DFT results

Task: estimate the r2SCAN result for the (110) surface of CdBe2S3 (space group Cmc21).
Answer: specific surface energy 0.53 J m⁻²

Task: estimate the r2SCAN result for a (0001)-oriented Zr₄C₃O₂ surface (space group #166).
Answer: specific surface energy 0.37 J m⁻²

Q: What does r2SCAN give for a (101)-oriented CoPtP surface (space group #62) (ISPIN = 1)?
A: The specific surface energy is 1.54 J m⁻².

Task: estimate the r²SCAN+rVV10 result for a (122)-oriented MgAlSbTe surface (space group #31).
Answer: specific surface energy 0.59 J m⁻²

Q: What does r²SCAN+rVV10 give for a (101̄1)-oriented Th₂CAs surface (space group #194)?
A: The specific surface energy is 1.33 J m⁻².

Q: What does r2SCAN give for the (210) surface of BaSrNiWO6 (space group F-43m)?
A: The specific surface energy is 1.22 J m⁻².

Q: What does r²SCAN+rVV10 give for a (011̄2)-oriented CdSc₂SeS₃ surface (space group #166)?
A: The specific surface energy is 0.78 J m⁻².

Task: estimate the r²SCAN+rVV10 result for a (102̄)-oriented TiS₃ surface (space group #11).
Answer: specific surface energy 0.36 J m⁻²